Computed values

the bands' velocities (r2SCAN, with PBEsol's spin-orbit correction) run on Ba2TaO4 (space group I4/mmm) finished: plasma energy in r2SCAN, with any correction for spin-orbit coupling = 3.19 eV